Simulation summary

Calculations on Hf2ScCN2 (P4/nmm) with r²SCAN yield a net magnetization of 0.00 Bohr magnetons per atom. With r²SCAN, we obtain for TlY7Sc8O32 (Cm) a net magnetization of 0.00 Bohr magnetons per atom. Calculations on W2O3 (R-3c) with r2SCAN+U yield a net magnetization of 0.00 Bohr magnetons per atom. Calculations on InLi (Pm-3m) with r²SCAN yield a net magnetization of 0.00 Bohr magnetons per atom. With r2SCAN+rVV10, we obtain for TiPbI6 (C2/c) a net magnetization of 0.00 Bohr magnetons per atom. Calculations on W18FeS35 (P3m1) with r2SCAN+rVV10 (remark: the magnetic order is undecided) yield a net magnetization of 0.07 Bohr magnetons per atom. With r²SCAN, we obtain for NiY3Sb3 (I-4m2) a net magnetization of 0.00 Bohr magnetons per atom. With r2SCAN+rVV10, we obtain for Ba3Ge4 (P-4m2) a net magnetization of 0.00 Bohr magnetons per atom.